First-principles data

- H in the Σ5 (001) twist grain boundary of FCC Ir, one solute per 0.74 nm² of boundary area: PBEsol (remark: the same calculation in r2SCAN missed its lab check) lowest segregation energy, referenced to an interstitial site in bulk Ir (negative values favour segregation) -0.63 eV